DFT results

crystal & space group & system & functional & remark & result \\
\hline
CoPdNi2 & R3m & (11-20) surface plane, 6.4 Å thick & HSE & doubtful: the cells may be in different spin or electronic states, so their differences needn't come from the stated change & density of states N(E) averaged over approximately E_F ± 0.2 eV 0.202 states/eV per atom; spin polarization near the Fermi level 14.16 % \\
Rb4PtAs2 & R-3m & (11-20) surface plane, 5.8 Å thick & r²SCAN & - & density of states N(E) averaged over approximately E_F ± 0.2 eV 1.115 states/eV per atom \\
YAg8 & I4/mmm & (100) surface plane, 8.8 Å thick & rev-vdW-DF2 & doubtful & density of states N(E) averaged over approximately E_F ± 0.2 eV 0.517 states/eV per atom \\
ScPtNiSn & F-43m & (110) surface plane, 6.8 Å thick & r2SCAN+rVV10 & - & density of states N(E) averaged over approximately E_F ± 0.2 eV 0.558 states/eV per atom \\
Pt2Ni3 & I4/mmm & - & GGA-PBEsol & - & density of states N(E) averaged over approximately E_F ± 0.2 eV 1.683 states/eV per atom; spin polarization near the Fermi level -53.09 %; highest spin moment of any atom 0.711 μB \\
delta-Pd2Al3 & P-3m1 & (10-10) surface plane, 7.3 Å thick & HSE & - & density of states N(E) averaged over approximately E_F ± 0.2 eV 0.273 states/eV per atom \\
Nb4CrN5 & I4/m & - & optPBE-vdW & - & density of states N(E) averaged over approximately E_F ± 0.2 eV 0.432 states/eV per atom; spin polarization near the Fermi level 27.25 %; highest spin moment of any atom 2.581 μB \\
TiTaNb2N4 & P4mm & (110) surface plane, 6.5 Å thick & GGA-PBEsol & - & density of states N(E) averaged over approximately E_F ± 0.2 eV 0.512 states/eV per atom \\
Y2Al & Pnma & (001) surface, 4.7 Å film & GGA-PBEsol & doubtful: the average over energy may be far from the value at the Fermi level itself, and can even change the other way & density of states N(E) averaged over approximately E_F ± 0.2 eV 1.202 states/eV per atom \\
Mg3IrGa3Ge2 & P-62m & - & rMGGAC & - & density of states N(E) averaged over approximately E_F ± 0.2 eV 0.369 states/eV per atom \\
Sr2Pd2Al & Fdd2 & (100) surface plane, 5.1 Å thick & GGA-PBEsol & - & density of states N(E) averaged over approximately E_F ± 0.2 eV 0.607 states/eV per atom \\
La2Al2Se & R-3m & - & GGA-PBEsol & - & density of states N(E) averaged over approximately E_F ± 0.2 eV 0.405 states/eV per atom; Voigt–Reuss–Hill shear modulus 45.44 GPa; VRH Young's modulus 111.8 GPa; elastic stiffness constant C11 143.0 GPa; elastic stiffness constant C12 39.86 GPa; elastic stiffness constant C13 46.29 GPa \\
BaAuGa2 & - & (001) film, slab thickness of about 14 Å, indexed in the ordered cell, Ga atoms nearest the surface replaced with Cd & HSE & - & density of states N(E) averaged over approximately E_F ± 0.2 eV 0.451 states/eV per atom \\
Ba2Zn & I4/mcm & - & DFT-LDA & - & density of states N(E) averaged over approximately E_F ± 0.2 eV 0.987 states/eV per atom \\
Pt2Cu & I4/mmm & (001) surface plane, 22.3 Å thick & r²SCAN & - & density of states N(E) averaged over approximately E_F ± 0.2 eV 1.222 states/eV per atom \\
MgLaPd2Ge2 & P-3m1 & (10-10) surface plane, 3.7 Å thick & HSE & - & density of states N(E) averaged over approximately E_F ± 0.2 eV 0.403 states/eV per atom \\